DFT results

Ag₂Zn₂TeO₆ in C2/m was studied in PBEsol, where its transverse speed of sound in a polycrystal equals 2.012 km/s and its elastic Debye temperature equals 280.4 K. Within r²SCAN+rVV10, Zr5TiN6 in P-3m1 is found to have a volume of 11.6 Å³ per atom. Within LDA, LiCaN in P4₂/mmc is found to have a lowest optical phonon at the zone centre (negative if imaginary) of 193.3 cm⁻¹. Within WC, Ag₆BiSb in Pmm2 (remark: doubtful: it includes the strain energy of another functional's geometry) is found to have a formation energy of 0.05 eV per atom. ordered PbS₀.₈Se₀.₂ in C2/m (lattice fixed to that of Ca₅S₄Se) was studied in HSE06, where its calculated band gap equals 0.20 eV. Within r²SCAN+D3(BJ)-ATM, ordered Mg₀.₂₅Zn₀.₇₅Te in Pm is found to have a lowest optical phonon at the zone centre (negative if imaginary) of 40.10 cm⁻¹, a mean electronic relative permittivity of 6.921 and a long-wavelength refractive index (mean over directions) of 2.631. AgZn₂InSe₄ in I-42m was studied in HSE06, where its calculated band gap equals 1.49 eV. Within PBEsol, TaGe2 in P6222 (at 20 GPa) (remark: without LO-TO splitting) is found to have a highest zone-center phonon frequency of 291 cm⁻¹. LaSeF in P-6m2 was studied in r2SCAN, where its highest zone-centre vibration of the computed cell equals 336.5 cm⁻¹. YAlN2 in P2/m (on the lattice of ScAlN2) was studied in r²SCAN-L, where its calculated smallest direct gap equals 0.493 eV. NiAs-type ScTe in P63/mmc (+2% uniaxial strain along [1-100], other dimensions held) was studied in PBEsol, where its density of states within about 0.2 eV of the Fermi level equals 0.818 states/eV per atom. Within HSE06, RbKLiBi in P2₁/m is found to have a highest zone-centre vibration of the computed cell of 418.8 cm⁻¹ and an energy of mixing from Rb2LiBi and K2LiBi in the Cmcm structure of 0.557 meV/atom.